DFT results

- reaction Cu(P(CH3)3)(acac)* + H* → Cu(P(CH3)3)* + Hacac* on Cu(111), Hacac: acetylacetone (enol), acac: acetylacetonate: harmonic transition-state theory on optB88-vdW//rev-vdW-DF2 (remark: the same calculation in rev-vdW-DF2 missed its lab check on barriers; the path may rise further; only an estimate, as no saddle converged) log10 of the forward rate constant in site⁻¹ s⁻¹ at 200 °C and unit coverages 4.1, log10 of the forward rate constant in site⁻¹ s⁻¹ at 300 °C and unit coverages 5.8, log10 of the forward rate constant in site⁻¹ s⁻¹ at 400 °C and unit coverages 7.0, 300 °C reverse rate constant per site at unit coverages, log10(k/s⁻¹) 7.9
- dissociation of adsorbed MoO(NH) into adsorbed Mo(NH) and O on Mo/N-terminated β-Mo2N(001): harmonic transition-state theory on optB88-vdW//rev-vdW-DF2 (remark: the same calculation in rev-vdW-DF2 missed its lab check on barriers; the saddle has no imaginary mode on a rigid slab) log10 of the forward rate coefficient in s⁻¹ at 200 °C -8.6, log10 of the forward rate coefficient in s⁻¹ at 300 °C -4.8, log10 of the forward rate coefficient in s⁻¹ at 400 °C -2.1
- the reaction RuO(OH)* + H* → RuO* + H2O* on Ru(10-11): harmonic transition-state theory on optB88-vdW//rev-vdW-DF2 (remark: the same calculation in rev-vdW-DF2 missed its lab check on barriers; the saddle is only one stage's, and another may be higher; DFT didn't follow the whole path) log10 of the forward rate constant in site⁻¹ s⁻¹ at 200 °C and unit coverages 1.3, log10 of the forward rate constant in site⁻¹ s⁻¹ at 300 °C and unit coverages 3.5, log10 of the forward rate constant in site⁻¹ s⁻¹ at 400 °C and unit coverages 5.1, 300 °C reverse rate constant per site at unit coverages, log10(k/s⁻¹) 11.2
- reaction Ti(N(CH3)2)2* + H* → Ti(N(CH3)2)* + HN(CH3)2* on Si/Ti-terminated C54-TiSi2(131) (axes a < b < c): harmonic transition-state theory on r2SCAN+rVV10//rev-vdW-DF2 (remark: the same calculation in rev-vdW-DF2 missed its lab check on barriers; the saddle has no imaginary mode on a rigid slab; the surface itself rearranges; the saddle is only one stage's, and another may be higher; DFT didn't follow the whole path) log10 of the forward rate constant in site⁻¹ s⁻¹ at 200 °C and unit coverages -3.7, log10 of the forward rate constant in site⁻¹ s⁻¹ at 300 °C and unit coverages -0.9, log10 of the forward rate constant in site⁻¹ s⁻¹ at 400 °C and unit coverages 1.0, 300 °C reverse rate constant per site at unit coverages, log10(k/s⁻¹) 7.9
- reaction Ir(C2H4)2(Cp)* → Ir(cyclo[CCHCHCHCH])(C2H4)2* + H* on Al/Ir-terminated IrAl(110): harmonic transition-state theory on r2SCAN+rVV10//rev-vdW-DF2 (remark: the same calculation in rev-vdW-DF2 missed its lab check on barriers) log10 of the forward rate coefficient in s⁻¹ at 200 °C 13.0, log10 of the forward rate coefficient in s⁻¹ at 300 °C 13.1, log10 of the forward rate coefficient in s⁻¹ at 400 °C 13.0, 300 °C reverse rate constant per site at unit coverages, log10(k/s⁻¹) -7.6, log10 of the fraction of gas-phase collisions with the surface that lead to reaction at 300 °C 0.0
- surface decomposition of CH3C(CH2)N* to CH2C(CH2)N* + H* on the Si termination of TaSi2(10-12): harmonic transition-state theory on rev-vdW-DF2 (remark: this method missed its lab check on barriers; the surface itself rearranges) log10 of the forward rate coefficient in s⁻¹ at 200 °C 0.2, log10 of the forward rate coefficient in s⁻¹ at 300 °C 2.4, log10 of the forward rate coefficient in s⁻¹ at 400 °C 3.9, 300 °C reverse rate constant per site at unit coverages, log10(k/s⁻¹) 5.2
- breakdown of CH2C already adsorbed on Al-terminated Al3Ta(110) into CH2* and adsorbed C: harmonic transition-state theory on RPBE//rev-vdW-DF2 log10 of the forward rate coefficient in s⁻¹ at 200 °C -6.8, log10 of the forward rate coefficient in s⁻¹ at 300 °C -3.3, log10 of the forward rate coefficient in s⁻¹ at 400 °C -0.8, 300 °C reverse rate constant per site at unit coverages, log10(k/s⁻¹) 3.9
- surface decomposition of SiH2F2* to SiHF2* + H* on the Si termination of Mo3Si(110): harmonic transition-state theory on rev-vdW-DF2 (remark: this method missed its lab check on barriers; no saddle was found on the path) log10 of the forward rate coefficient in s⁻¹ at 200 °C 9.5, log10 of the forward rate coefficient in s⁻¹ at 300 °C 10.2, log10 of the forward rate coefficient in s⁻¹ at 400 °C 10.8, log10 of the fraction of gas-phase collisions with the surface that lead to reaction at 300 °C 0.0
- elementary step *Co(acac)2 → *Co(acac) + *acac on the Co(0001) facet, acac: acetylacetonate: harmonic transition-state theory on RPBE//rev-vdW-DF2 (remark: it probably has a faster way to split; only an estimate, as no saddle converged; the reactant is unbound in this method, so this means little) log10 of the forward rate coefficient in s⁻¹ at 200 °C -2.4, log10 of the forward rate coefficient in s⁻¹ at 300 °C 0.2, log10 of the forward rate coefficient in s⁻¹ at 400 °C 2.0
- AlF3* dissociation to AlF2* + F* at the (111) surface of iridium: harmonic transition-state theory on optB88-vdW//rev-vdW-DF2 (remark: the same calculation in rev-vdW-DF2 missed its lab check on barriers) log10 of the forward rate coefficient in s⁻¹ at 200 °C 1.2, log10 of the forward rate coefficient in s⁻¹ at 300 °C 3.2, log10 of the forward rate coefficient in s⁻¹ at 400 °C 4.7, 300 °C reverse rate constant per site at unit coverages, log10(k/s⁻¹) 11.9, log10 of the fraction of gas-phase collisions with the surface that lead to reaction at 300 °C -2.6
- reaction Ni(iPr-dad)* → Ni(CH3CH(CH3)NCHCHNC(CH3)CH3)* + H* on Ni(111), iPr-dad: 1,4-diisopropyl-1,4-diazabutadiene: harmonic transition-state theory on rev-vdW-DF2 (remark: this method missed its lab check on barriers) log10 of the forward rate coefficient in s⁻¹ at 200 °C 8.7, log10 of the forward rate coefficient in s⁻¹ at 300 °C 9.5, log10 of the forward rate coefficient in s⁻¹ at 400 °C 10.0, 300 °C reverse rate constant per site at unit coverages, log10(k/s⁻¹) 7.4
- dissociation of adsorbed SiCl3F into adsorbed SiCl3 and F on Mo/Si-terminated tetragonal MoSi2(110): harmonic transition-state theory on r2SCAN+rVV10//rev-vdW-DF2 (remark: the same calculation in rev-vdW-DF2 missed its lab check on barriers; only an estimate, as no saddle converged) log10 of the forward rate coefficient in s⁻¹ at 200 °C 1.8, log10 of the forward rate coefficient in s⁻¹ at 300 °C 3.7, log10 of the forward rate coefficient in s⁻¹ at 400 °C 5.1, 300 °C reverse rate constant per site at unit coverages, log10(k/s⁻¹) 7.3, log10 of the fraction of gas-phase collisions with the surface that lead to reaction at 300 °C 0.0